DFT results

Calculations on the point defect Mn_Fe in FeSbSe (space group P2_1/c, monoclinic) (1 out of 12) with r²SCAN (remark: doubtful: the cells may differ in a second way, such as a distortion that only some of them made, so their differences needn't come from the stated change) yield an average distance from the dopant site to its 7 nearest neighbors of 2.632 Å.
Calculations on the point defect W_Ta (site 3 of 3) in CN4Ta5 (space group P-6m2, hexagonal) (20% W-doped) with HSE06 yield an electronic density of states near the Fermi level (within about 0.4 eV) of 0.190 states/eV per atom.
With BEEF-vdW, we obtain for Cu8In(100) surface (space group I4/mmm, tetragonal) (d_slab = 3.9 Å) an electronic density of states near the Fermi level (within about 0.2 eV) of 0.346 states/eV per atom.
With PBEsol, we obtain for the point defect V_Co^× in a sheet of CoITe (36 atoms per supercell) a total spin moment ms of the cell of 0.996 Bohr magnetons and a max. atomic spin moment ms of 0.151 Bohr magnetons.